DFT results

Task: estimate the r2SCAN+D3(BJ)-ATM result for the point defect Ag_{Zn} (site 2 of 2) in monoclinic Zn₆Au₆Ca [C2/m, #12] (site fraction 1/12).
Answer: density of states within about 0.4 eV of the Fermi energy 0.282 states/eV per atom

Task: estimate the DFT-LDA result for LaNi3PtGa6 [Amm2].
Answer: density of states within about 0.4 eV of the Fermi energy 0.406 states/eV per atom

Q: What does DFT (PBEsol) give for the point defect Ca_{Sr} in trigonal Al₆Au₃Sr₂ [P31m, #157] (site fraction 1/6)?
A: The density of states within about 0.4 eV of the Fermi energy is 0.413 states/eV per atom.

Task: estimate the HSE06 hybrid DFT result for Pd11Au4In9 [Cmmm].
Answer: density of states within about 0.4 eV of the Fermi energy 0.286 states/eV per atom

Q: What does r2SCAN+rVV10 give for Pt substituting for Fe in FeGa5 [I4/mcm] (1 in 8)?
A: The density of states within about 0.4 eV of the Fermi energy is 0.400 states/eV per atom, the spin polarization near EF is -38.39 %, the total spin moment ms of the cell is 10.47 μ_B and the maximum site-projected spin moment is 1.873 μ_B.

Q: What does HSE06 hybrid DFT give for orthorhombic Al₃Sb₂As [Cmcm, #63]?
A: The density of states within about 0.4 eV of the Fermi energy is 0.242 states/eV per atom.

Task: estimate the DFT (PBEsol) result for the point defect Pb_{Al} (5-fold site) in orthorhombic Al₂AgPdLa [Cmme, #67] (site fraction 1/12).
Answer: density of states within about 0.4 eV of the Fermi energy 0.642 states/eV per atom

Q: What does rev-vdW-DF2 give for monoclinic In₄Sc₂Te₃S₅ [Pm, #6]?
A: The density of states within about 0.4 eV of the Fermi energy is 0.333 states/eV per atom and the enthalpy of mixing ΔH_mix from the R3̄m end members ScIn₂Te₄ and ScIn₂S₄ is -4.065 meV/atom.

Q: What does r2SCAN+D4 give for trigonal BiLa₃Se₂ [P3̄m1, #164]?
A: The density of states within about 0.4 eV of the Fermi energy is 0.504 states/eV per atom.

Q: What does rev-vdW-DF2 give for the point defect Sn_{Ti} (site 1 of 2) in tetragonal NbTi₂HfN₄ [P4mm, #99] (site fraction 1/8)?
A: The density of states within about 0.4 eV of the Fermi energy is 0.398 states/eV per atom.

Task: estimate the rVV10 result for triclinic Sn₃Ti₂Se₁₀ [P1̄, #2].
Answer: density of states within about 0.4 eV of the Fermi energy 0.421 states/eV per atom

Task: estimate the WC result for φ-In₂Ag.
Answer: density of states within about 0.4 eV of the Fermi energy 0.402 states/eV per atom

Task: estimate the LDA (VWN) result for the point defect Au_{Co} in tetragonal AgCoRu₆ [P4/mmm, #123] (site fraction 1/4).
Answer: density of states within about 0.4 eV of the Fermi energy 1.363 states/eV per atom

Task: estimate the DFT-LDA result for the point defect S_{N} (next to 3 Hf, 1 Sc and 2 Zr) in monoclinic ZrHf₂ScN₄ [P2/m, #10] (site fraction 1/16).
Answer: density of states within about 0.4 eV of the Fermi energy 0.290 states/eV per atom

Task: estimate the rVV10 result for the point defect Ga_{Sn} in tetragonal SnCdS₂ [P4/mmm, #123] (site fraction 1/8).
Answer: density of states within about 0.4 eV of the Fermi energy 0.197 states/eV per atom

Q: What does r2SCAN meta-GGA give for the point defect Sn_{Al} (site 3 of 3) in orthorhombic Al₄Au₃MgCa₂ [C222, #21] (site fraction 1/12)?
A: The density of states within about 0.4 eV of the Fermi energy is 0.466 states/eV per atom.

Task: estimate the DFT (PBEsol) result for monoclinic CdSe [C2, #5].
Answer: density of states within about 0.4 eV of the Fermi energy 0.046 states/eV per atom

Task: estimate the DFT (PBEsol) result for monoclinic Ga₂Ni₄Nd₂Ca [C2/m, #12].
Answer: density of states within about 0.4 eV of the Fermi energy 1.797 states/eV per atom, spin polarization near EF 66.40 % and maximum site-projected spin moment 3.027 μ_B

Task: estimate the DFT (PBEsol) result for the point defect Ta_{V} (site 2 of 3) in rhombohedral Ni₃RuV₃Si₅ [R3m, #160] (site fraction 1/9).
Answer: density of states within about 0.4 eV of the Fermi energy 0.631 states/eV per atom, total spin moment ms of the cell 0.000 μ_B, maximum site-projected spin moment 0.000 μ_B and spin polarization near EF 0.12 %

Task: estimate the optB88-vdW result for monoclinic ZrTeSe [Cm, #8].
Answer: density of states within about 0.4 eV of the Fermi energy 0.337 states/eV per atom

Task: estimate the r2SCAN+SOC result for monoclinic Ti₅Te₈ [C2/m, #12].
Answer: density of states within about 0.4 eV of the Fermi energy 0.766 states/eV per atom

Q: What does r2SCAN+D3(BJ) give for the neutral point defect Va_{As} in rhombohedral AsP₃ [R3m, #160] (64-atom simulation cell)?
A: The density of states within about 0.4 eV of the Fermi energy is 0.178 states/eV per atom.

Task: estimate the r2SCAN meta-GGA result for the point defect Y_{Mg} in hexagonal MgB₂ (site fraction 1/8).
Answer: density of states within about 0.4 eV of the Fermi energy 0.193 states/eV per atom

Q: What does r2SCAN+SOC give for AuAl [Cmcm]?
A: The density of states within about 0.4 eV of the Fermi energy is 0.242 states/eV per atom.

Task: estimate the r2SCAN meta-GGA result for the point defect Nb_{Al} in L10 AlMn (12.5% Nb substitution).
Answer: density of states within about 0.4 eV of the Fermi energy 0.552 states/eV per atom, spin polarization near EF -33.36 %, total spin moment ms of the cell 24.65 μ_B and maximum site-projected spin moment 3.382 μ_B

Q: What does WC give for the neutral point defect Pt_{Si} (next to 2 Mo, 4 Pt and 2 Si) in orthorhombic Pt₂MoSi₃ [Pmc2₁, #26] (24-atom simulation cell)?
A: The density of states within about 0.4 eV of the Fermi energy is 0.367 states/eV per atom.

Task: estimate the r2SCAN meta-GGA result for hexagonal SnTi₄MgC₂ [P6̄m2, #187].
Answer: density of states within about 0.4 eV of the Fermi energy 0.528 states/eV per atom

Task: estimate the rev-vdW-DF2 result for the point defect Sc_{W} (next to 2 S and 4 Se) in monoclinic W₂Ta₂SSe₇ [Pm, #6] (site fraction 1/8).
Answer: density of states within about 0.4 eV of the Fermi energy 0.450 states/eV per atom

Q: What does HSE06 hybrid DFT give for the point defect Sb_{Bi} in cubic BiPtSe [P2₁3, #198] (site fraction 1/8)?
A: The density of states within about 0.4 eV of the Fermi energy is 0.356 states/eV per atom.

Q: What does r2SCAN meta-GGA give for the neutral point defect Va_{Se} in shandite-type Pb₂Pd₃Se₂ (28-atom simulation cell)?
A: The density of states within about 0.4 eV of the Fermi energy is 0.347 states/eV per atom.

Task: estimate the DFT (PBEsol) result for orthorhombic Al₃ZrHfSc [Imm2, #44].
Answer: density of states within about 0.4 eV of the Fermi energy 0.759 states/eV per atom and enthalpy of mixing ΔH_mix from the Imma end members ScZr₂Al₃ and ScHf₂Al₃ -0.140 meV/atom

Q: What does HSE06 hybrid DFT give for the point defect N_{O} (next to 2 Ta) in tetragonal Nb₄TaSr₂O₉ [P4/mmm, #123] (site fraction 1/18)?
A: The density of states within about 0.4 eV of the Fermi energy is 0.104 states/eV per atom.